Calculated properties

At the r²SCAN+rVV10 level, a PbTiO3(001) thin-film capacitor (polar tetragonal P4mm phase) with Ni-terminated NiAl(001) electrodes at zero bias (short circuit) (16 cation planes thick, ending in TiO2 below and PbO above, CsCl-type NiAl strained to fit the film, abrupt single-domain model, polarized toward the top interface, at the interface that the polarization points toward) (remark: not checked against measurements) shows a 2D density of Pb(film)···Ni(electrode) close contacts of 6.6 per nm², a shortest Pb(film)–Ni(electrode) distance of 2.50 Å and a ⟨d⟩ of Pb(film)–Ni(electrode) contacts of 2.50 Å.